4H-silicon carbide, O interstitial defect complexed with interstitial C (O_i–C_i), total spin moment of 0 μB in the +2 charge state and 1 μB in the +1 charge state by DD-r2SCAN + one-dimensional multiphonon theory with HSE06 coupling (remark: such values missed their lab check badly, and real capture can be far faster) → σp(T = 300 K) for direct multiphonon capture of a hole at a defect of charge +1 1.8e-20 cm²